First-principles data

orthorhombic MoNbSi₄TiV (space group Pmm2) by PBEsol+SOC -> electronic density of states near the Fermi level (within about 0.2 eV) 0.548 states/eV per atom
tetragonal InNaO (space group P4/mmm) by WC -> electronic density of states near the Fermi level (within about 0.2 eV) 0.218 states/eV per atom
vanadium(III) chloride, two-dimensional (2D) nanosheet by r²SCAN -> electronic density of states near the Fermi level (within about 0.2 eV) 0.584 states/eV per atom, spin polarization near the Fermi level 100 %, largest local spin magnetic moment μ_spin 1.904 μ_B
FePtNi6 (space group Fm-3m), +2% biaxial strain in the (111) plane by GGA-PBEsol -> electronic density of states near the Fermi level (within about 0.2 eV) 1.228 states/eV per atom, spin polarization near the Fermi level -70.68 %, largest local spin magnetic moment μ_spin 3.034 μ_B